DD-RSH-CAM, as a correction to r2SCAN+rVV10 gives a (0001)-oriented O₁₂WY₆ surface [R3̄] a DD-RSH-CAM ionization potential of 7.88 eV and a DD-RSH-CAM electron affinity of 2.14 eV.

DD-RSH-CAM, as a correction to r2SCAN gives a (010)-oriented La₂O₁₂W₃ surface [C2/c] a DD-RSH-CAM ionization potential of 9.64 eV and a DD-RSH-CAM electron affinity of 2.70 eV.

DD-RSH-CAM, as a correction to r2SCAN+rVV10 gives a (011̄2)-oriented CCdN₂ surface [R3̄m] a DD-RSH-CAM ionization potential of 6.27 eV and a DD-RSH-CAM electron affinity of 1.64 eV.

DD-RSH-CAM, as a correction to r2SCAN+rVV10 predicts that the (001) surface of Ba2WO5 [Pnma] has a DD-RSH-CAM ionization potential of 5.49 eV and a DD-RSH-CAM electron affinity of 0.02 eV.

DD-RSH-CAM, as a correction to r2SCAN+rVV10 gives a (100)-oriented InKTe₂ surface [I4/mcm] (remark: about 2.2 eV less on a face of like energy) a DD-RSH-CAM ionization potential of 5.87 eV and a DD-RSH-CAM electron affinity of 3.85 eV.

DD-RSH-CAM, as a correction to r2SCAN+rVV10 gives a (100)-oriented Be₂Lu₂O₇Si surface [P4̄2₁m] (remark: about 0.6 eV more on a face of like energy) a DD-RSH-CAM ionization potential of 8.50 eV and a DD-RSH-CAM electron affinity of -0.03 eV.

DD-RSH-CAM, as a correction to r2SCAN+rVV10 predicts that a (022̄7)-oriented Ba₃Lu₄O₉ surface [R3] (remark: about 0.4 eV more on a face of like energy) has a DD-RSH-CAM ionization potential of 5.70 eV and a DD-RSH-CAM electron affinity of -0.62 eV.